DFT results

| crystal | space group | functional | result |
|---|---|---|---|
| AlAg2La8 | No. 12 | r²SCAN | Al 3p electron count per atom (filled states) 2.1; barycentre of the filled part of the Al 3p band referenced to the Fermi energy -1.26 eV |
| RuPaB4 | No. 65 | r²SCAN | shortest B–B distance 1.71 angstrom; closest Ru–B contact distance 2.27 angstrom; closest Pa–B contact distance 2.67 angstrom |